DFT results

PBEsol run on WPtNi2 [I-4m2], (100)-oriented surface, 5.5 Å thick film finished: work function = 5.09 eV
PBEsol run on La3Fe2N3P2 [I4/mmm], (100) surface, 5.6 Å film (remark: doubtful: the cells may differ in a second way, such as a distortion that only some of them made, so their differences needn't come from the stated change) finished: work function = 2.96 eV
r2SCAN run on Sr4SnP [P4/mmm], (101)-oriented surface, 13.1 Å thick film finished: work function = 1.98 eV
WC run on ZrRhAu [I4mm], (100)-oriented surface, 8.5 Å thick film finished: work function = 3.62 eV
r2SCAN+rVV10 run on Hf2MoPtSi2 [Pmn21], (100)-oriented surface, 11.1 Å thick film finished: work function = 4.13 eV
r2SCAN run on Co2Ge [Pnma], (100) surface, 7.4 Å film finished: work function = 4.53 eV
r2SCAN run on Hf6In2N [P-3m1], (0001)-oriented surface, 20.4 Å thick film finished: work function = 4.29 eV
BEEF-vdW run on TaPtS2Se2 [Cm], 2D sheet, 2-layer (remark: doubtful) finished: work function = 5.09 eV
MS-PBEl run on osmium ditelluride [Pnnm], (100)-oriented surface, 15.8 Å thick film finished: work function = 4.46 eV
HSE06 run on Pt4CuAl3 [Fmmm], (100)-oriented surface, 7.9 Å thick film (remark: doubtful) finished: work function = 4.86 eV
HSE06 run on Pt8Te [I4/mmm], (001)-oriented surface, 7.9 Å thick film finished: work function = 5.40 eV
r2SCAN run on TaSn2Se6, neutral Se vacancy (next to 1 Sn and 2 Ta) in a sheet, supercell size: 27 atoms finished: work function = 5.01 eV